[transition-state theory on optB88-vdW//r2SCAN+rVV10] bare TiN(100), bis(cyclopentadienyl)ruthenium adsorbed on a full inhibitor layer of acetylacetone (enol) (bound by Hacac → C5H7O2* + ½ H2; 3.4 per nm²), 1.78 nm² cell (remark: not checked against measurements; with estimated vibrations): Arrhenius activation energy Ea,des for desorption of the intact molecule, T = 250 °C = 0.60 eV, decadic logarithm of the molecular desorption rate constant in s⁻¹ at 150 °C = 9.1, decadic logarithm of the molecular desorption rate constant in s⁻¹ at 250 °C = 10.5, decadic logarithm of the molecular desorption rate constant in s⁻¹ at 350 °C = 11.4
[r2SCAN on r2SCAN+rVV10 geometries] (101) face of alpha-cristobalite SiO2 carrying 4.9 hydroxyls per square nanometre as single silanols, N atom (in C9H17HfN2O3; bonded to 2 C and Hf; accepting an H bond from O; one of 2 alike) of the adsorbed product of the step O-Hf(C5H5)(NMe2)2* + O3 → O-Hf(NMe2)2(C5H5O3)* (earlier: HfCp(NMe2)3 binds at O-H and loses NMe2 as HNMe2), surface concentration Γ = 0.61 nm⁻² (remark: the product may have lower forms): ground-state partial charge on N from Bader analysis = -1.30 e, final-state Bader charge of N, including the core-hole charge = -1.19 e, adsorbate's uptake of Bader electrons in response to core ionisation (overstates the charge transfer) = 0.14, initial-state N 1s CLS range over like atoms (max − min) = 0.27 eV
[scalar-relativistic LDA] an isolated pair of neutral C and Ti atoms, lowest electronic state found, relative to the separate atoms (remark: not checked against measurements): interatomic potential at 0.35 Å = 836.7 eV, interatomic potential at 0.4 Å = 601.7 eV, interatomic potential at 0.45 Å = 446.6 eV, interatomic potential at 0.5 Å = 336.5 eV, interatomic potential at 0.6 Å = 188.8 eV, interatomic potential at 0.7 Å = 103.0 eV
[r2SCAN+rVV10 on rescaled rev-vdW-DF2 geometries] Al in place of one Ru atom 2.2 Å below the Ru/Si-terminated CsCl-type RuSi(110) surface (remark: the same calculation in rev-vdW-DF2 missed its lab check on pure metals): Al_Ru defect formation energy with chemical potentials from solid Al and solid Ru = 1.79 eV, energy of segregation from the corresponding site 4.2 Å deep to this site (negative if favorable) = -0.79 eV